{"formula": "Ca₂MoO₄", "sg": "Pbca, orthorhombic", "case": "u: 2.7, j: 0.26, bands: r2scan, kelvin: 600", "xc": "r2SCAN+DMFT on the frontier bands at 600 K with U = 2.7 eV and J = 0.26 eV, paramagnetic", "paramagnet's lasting local moment along one axis by DMFT on the frontier bands [μB]": 1.9}
{"formula": "alpha-Sr2VO4", "sg": "I4/mmm", "case": "bands: r2scan, kelvin: 600", "xc": "r2SCAN+DMFT on the frontier bands at 600 K, paramagnetic", "paramagnet's lasting local moment along one axis by DMFT on the frontier bands [μB]": 1}